Relaxed structures from a DFT study of these cases:
- bulk polar (Pca21) HfO2; stress-free
- bulk hcp Re; stress-free
- a shorted capacitor of polar (Pca21) HfO2 (111) between Re(0001) electrodes; 6 cation planes thick, hcp Re strained to fit the film, abrupt single-domain model

They can include metastable forms, forms that only their symmetry keeps from distorting, and reference structures, such as a clean host or a free molecule. Many lattices were held, and may come from another functional. Learned potentials proposed many of the starting structures, and made any amorphous part.

A periodic stack of film and electrode (24 Hf, 48 O and 42 Re atoms), relaxed in r2SCAN+rVV10 with its third lattice vector free:
114
Lattice="-3.4706 6.1986 0 -7.2375 0 0 -0.1178 3.2583 31.664" pbc="T T T"
Hf -8.896 3.213 0.157
O -3.477 1.971 0.496
O -9 5.391 0.929
O -6.885 2.935 0.958
O -0.647 0.421 1.685
O -4.549 3.745 1.892
O -6.784 6.177 2.05
O -1.832 3.208 2.267
Hf -3.526 2.027 2.737
O -5.446 1.165 2.771
Hf -7.246 2.092 2.861
Hf -8.613 5.256 2.971
Hf -5.123 5.323 3.063
O -6.889 4.085 3.48
O -1.745 1.207 3.792
O -3.187 5.081 3.859
O -4.084 2.548 4.612
O -8.014 5.825 4.911
O -6.802 2.1 5.028
O -5.304 5.314 5.196
O -1.685 3.279 5.655
Hf -6.978 4.123 5.699
Hf -3.486 4.204 5.802
Hf -1.381 1.167 5.886
Hf -5.125 1.245 5.993
O -3.13 6.197 6.409
O -5.198 3.323 6.729
O -3.184 1.007 6.799
O -7.551 4.639 7.573
O -0.778 1.747 7.835
O -3.025 4.208 7.952
O -5.308 1.224 8.125
O -5.157 5.398 8.556
Hf -3.22 6.235 8.634
Hf -6.962 6.311 8.737
Hf -4.852 3.288 8.816
Hf -8.591 3.358 8.931
O -3.132 2.106 9.343
O -8.68 5.436 9.679
O -6.647 3.115 9.75
O -3.813 6.763 10.508
O -4.217 3.907 10.711
O -6.491 6.282 10.884
O -1.524 3.345 11.073
O -5.158 1.29 11.505
Hf -3.215 2.148 11.528
Hf -6.972 2.208 11.669
Hf -8.299 5.387 11.769
Hf -4.808 5.449 11.897
O -6.56 4.201 12.332
O -1.483 1.356 12.628
O -2.864 5.293 12.706
O -3.92 2.858 13.247
O -7.607 6.015 13.677
O -6.569 2.174 13.81
O -4.98 5.511 14.08
O -1.329 3.527 14.427
Hf -6.681 4.276 14.513
Hf -3.221 4.253 14.597
Hf -4.505 7.497 14.707
Hf -8.343 7.566 14.732
O -2.935 1.749 15.295
O -2.739 6.276 15.276
O -4.984 3.396 15.39
Re -6.454 7.598 17.333
Re -9.253 6.658 17.4
Re -5.075 3.249 17.47
Re -0.393 2.391 17.588
Re -7.166 5.023 17.573
Re -2.44 4.035 17.663
Re -4.529 5.867 17.666
Re -8.056 7.885 19.537
Re -2.011 2.553 19.693
Re -6.599 3.476 19.717
Re -4.038 4.324 19.737
Re -8.657 5.26 19.708
Re -6.042 6.146 19.703
Re -3.405 7.025 19.695
Re -0.447 2.291 21.999
Re -5.07 3.164 22.013
Re -2.463 4.07 21.999
Re -7.091 4.948 22.02
Re -4.488 5.843 22.004
Re -9.11 6.728 22.017
Re -6.523 7.613 22.027
Re -1.979 2.568 24.18
Re -6.622 3.451 24.189
Re -4.005 4.342 24.188
Re -8.655 5.229 24.186
Re -6.036 6.111 24.201
Re -3.429 7.005 24.179
Re -8.062 7.875 24.212
Re -5.074 3.162 26.465
Re -7.14 4.933 26.47
Re -4.478 5.84 26.502
Re -9.139 6.71 26.54
Re -6.518 7.608 26.522
Re -2.46 4.042 26.552
Re -3.917 8.469 26.579
Re -6.04 6.1 28.546
Re -6.536 3.505 28.562
Re -4.008 4.362 28.585
Re -8.064 7.86 28.628
Re -1.398 5.177 28.698
Re -3.448 7.013 28.772
Re -5.483 8.739 28.751
O -7.952 7.719 30.648
O -5.682 4.376 30.835
O -1.181 4.879 30.785
O -3.415 7.406 30.929
O -5.58 8.558 31.212
Hf -3.632 9.429 31.491
Hf -5.246 6.435 31.586
Hf -7.433 9.431 31.612
